compound, space group, system, functional, result
hexagonal Zr3Al3C5, P6_3/mmc, +1% biaxial strain in the (0001) plane, DFT-r2SCAN, lattice strain perpendicular to the (0001) planes -0.489 %
InAlAsP, Pmm2, -2% uniaxial strain along [100], PBE0@PBE, calculated minimum direct band gap 2.161 eV
orthorhombic HfZrO4, Pmmn, -0.75% biaxial strain in the (001) plane, DFT-r2SCAN, maximum first-shell bond length around oxygen 2.063 angstrom; lattice strain perpendicular to the (001) planes 0.334 %
trigonal Cd2MgSe3, P3m1, -, DFT-PBE, electron effective mass 0.11 m₀